zinc blende indium(III) phosphide, S–vacancy complex (SP–VIn), charge 0, spin 1, about Cs symmetry, nucleus: P with 3 In at 2.55 to 2.56 Å, with the most spin, mean of 2 alike / HSE06 (remark: the ground state is unsure; the isotropic part lacks core polarization) / isotropic ³¹P hyperfine coupling constant: 129 MHz / dipolar ³¹P hyperfine coupling T (A∥ = A_iso + 2T): 120 MHz
zinc blende gallium(III) phosphide, Cd–vacancy complex (CdGa–VP), charge +1, spin 1/2, about Cs symmetry, nucleus: P with 4 Ga at 2.36 Å, 5.79 Å from the atom with the most spin, mean of 2 alike / r2SCAN on HSE06 geometries (remark: this charge is never the stable one; the isotropic part lacks core polarization) / isotropic ³¹P hyperfine coupling constant: 15.2 MHz / dipolar ³¹P hyperfine coupling T (A∥ = A_iso + 2T): 1.40 MHz